{"formula": "Li4Al3Te6I", "sg": "R3", "xc": "r²SCAN", "bulk modulus K [GPa]": 28}
{"formula": "BiCd2AlCl4", "sg": "I41/amd", "xc": "r²SCAN", "net magnetization [μB/atom]": 0.00}